crystal; symmetry; theory; result; expt.
MgBe2Te3; Cmc2_1, no. 36; r²SCAN+rVV10; "calculated density 4.58 g/cc; crystal binding energy relative to isolated atoms 3.47 eV/atom"; -
Ba2WO2N2; P21/c; r2SCAN meta-GGA; "calculated density 6.47 g/cc; energy above the convex hull of competing phases -56 meV/atom"; -
CsCl-type BaTe; -; r²SCAN+rVV10; "calculated density 5.89 g/cc; energy above the convex hull of competing phases 140 meV/atom; crystal binding energy relative to isolated atoms 4.34 eV/atom"; BaTe (Fm-3m): density = 5.13 g/cm³ (298 K), cohesive energy = 3.66 eV per atom (heats of formation)
CaY12Zr2MoO24; P-1, no. 2; r2SCAN meta-GGA; "calculated density 5.00 g/cc; energy above the convex hull of competing phases 96 meV/atom; crystal binding energy relative to isolated atoms 7.05 eV/atom"; -
Zr7PtB8N2; P-6m2, no. 187; r2SCAN meta-GGA; "calculated density 7.48 g/cc; energy above the convex hull of competing phases 75 meV/atom; crystal binding energy relative to isolated atoms 7.01 eV/atom; total density of states (TDOS) at EF 0.20 per eV per atom"; -
RaSnO3; P63/mmc; r²SCAN+rVV10; "calculated density 8.43 g/cc; energy above the convex hull of competing phases 44 meV/atom; crystal binding energy relative to isolated atoms 5.16 eV/atom"; -
BaRh4Ir4Ga6Bi2; P4/mmm, no. 123; r2SCAN meta-GGA; "calculated density 11.99 g/cc; energy above the convex hull of competing phases 53 meV/atom; crystal binding energy relative to isolated atoms 4.88 eV/atom; total density of states (TDOS) at EF 0.23 per eV per atom"; -
BaCu2O2; I41/amd; r2SCAN meta-GGA; "calculated density 5.98 g/cc; energy above the convex hull of competing phases -4 meV/atom; crystal binding energy relative to isolated atoms 4.60 eV/atom"; -
L12 Pt3Ag; -; r2SCAN meta-GGA; "calculated density 18.42 g/cc; energy above the convex hull of competing phases 44 meV/atom; crystal binding energy relative to isolated atoms 4.97 eV/atom; total density of states (TDOS) at EF 0.81 per eV per atom"; -
KBaCu4S4; Cmmm, no. 65; r2SCAN meta-GGA; "calculated density 4.89 g/cc; energy above the convex hull of competing phases -6 meV/atom; crystal binding energy relative to isolated atoms 3.95 eV/atom; total density of states (TDOS) at EF 0.52 per eV per atom"; -
MgAl2GeAs4; I-42m, no. 121; r²SCAN+rVV10; "calculated density 3.98 g/cc; energy above the convex hull of competing phases 13 meV/atom; crystal binding energy relative to isolated atoms 3.67 eV/atom"; -
TaGaSb; P4/nmm, no. 129; DFT (PBEsol); "calculated density 11.01 g/cc; energy above the convex hull of competing phases 40 meV/atom; total density of states (TDOS) at EF 0.41 per eV per atom"; -
ZrIn; Cmcm, no. 63; r2SCAN meta-GGA; "calculated density 7.55 g/cc; crystal binding energy relative to isolated atoms 4.39 eV/atom; total density of states (TDOS) at EF 0.674 per eV per atom"; -
Ca9Pd6H2; R-3; r2SCAN meta-GGA; "calculated density 4.32 g/cc; crystal binding energy relative to isolated atoms 3.44 eV/atom; total density of states (TDOS) at EF 0.408 per eV per atom"; -
Sr2C3; C2/m, no. 12; r2SCAN meta-GGA; "calculated density 4.03 g/cc; energy above the convex hull of competing phases -45 meV/atom; crystal binding energy relative to isolated atoms 5.46 eV/atom"; -
SiAs2O7; P2_1, no. 4; r2SCAN meta-GGA; "calculated density 3.93 g/cc; energy above the convex hull of competing phases 53 meV/atom; crystal binding energy relative to isolated atoms 4.73 eV/atom"; -
PbHf6O13; P-1, no. 2; r2SCAN meta-GGA; "calculated density 9.97 g/cc; energy above the convex hull of competing phases 40 meV/atom; crystal binding energy relative to isolated atoms 7.40 eV/atom"; -
IrIn15Sb16; I-4m2, no. 119; r²SCAN+rVV10; "calculated density 5.89 g/cc; energy above the convex hull of competing phases 74 meV/atom; crystal binding energy relative to isolated atoms 3.02 eV/atom; total density of states (TDOS) at EF 0.15 per eV per atom"; -
Na4Li2PtAs4; P4/mnc, no. 128; r²SCAN+rVV10; "calculated density 4.98 g/cc; energy above the convex hull of competing phases 155 meV/atom; crystal binding energy relative to isolated atoms 2.86 eV/atom"; -
Ba4Ir3O12; R-3m, no. 166; r2SCAN meta-GGA; "calculated density 7.61 g/cc; energy above the convex hull of competing phases 42 meV/atom; crystal binding energy relative to isolated atoms 5.20 eV/atom"; -
Al15VTe8S16; Pc, no. 7; r²SCAN+rVV10; "calculated density 3.27 g/cc; energy above the convex hull of competing phases 30 meV/atom; crystal binding energy relative to isolated atoms 4.26 eV/atom"; -
La3BiTe3; R3c, no. 161; r²SCAN+rVV10; "calculated density 7.32 g/cc; energy above the convex hull of competing phases -19 meV/atom; crystal binding energy relative to isolated atoms 4.99 eV/atom"; -
TiNi5Te2; I4/mmm, no. 139; r2SCAN meta-GGA; "calculated density 7.45 g/cc; energy above the convex hull of competing phases -6 meV/atom; crystal binding energy relative to isolated atoms 4.39 eV/atom; total density of states (TDOS) at EF 0.37 per eV per atom"; -
Hf2RuBi2; I4/mmm; r2SCAN meta-GGA; "calculated density 11.86 g/cc; energy above the convex hull of competing phases 88 meV/atom; crystal binding energy relative to isolated atoms 5.08 eV/atom; total density of states (TDOS) at EF 0.61 per eV per atom"; -